CdRuNiPb [#216] / DFT-PBEsol / density of states within about 0.2 eV of the Fermi level 0.658 states/eV per atom / mean Fermi velocity 4.024 10⁵ m/s / shear modulus (Hill average) 28.07 GPa / Young's modulus (Hill average) 79.12 GPa / elastic constant C11 155.5 GPa / elastic constant C12 140.9 GPa